surface reaction CHCHCHCHCHO(ads) + O(ads) → CHCHCHCHCO(ads) + OH(ads) on Co(0001) by RPBE//rev-vdW-DF2 (remark: not checked against measurements) -> reaction energy at infinite separation of the adsorbed species 0.09 eV
non-crystalline HfO<sub>2</sub> with 6.7 surface OH groups per square nanometer, reaction [C5H9O2]* + Hf(NMe2)4 → NMe2* + [C5H9O2]Hf(NMe2)3* (Hf(NMe2)4 = tetrakis(dimethylamido)hafnium) at a full inhibitor layer of pivalic acid (bound by tBuCOOH + OH* → C5H9O2* + H2O; 3.3 per nm²), less one molecule per cell,, 1.19 nm² cell by optB88-vdW//r2SCAN+rVV10 (remark: not checked against measurements; in the adsorbed product the ligand only bridges to the surface; one patch of a glass that a learned potential made) -> E(adsorbed products) − E(separated reactants) -0.77 eV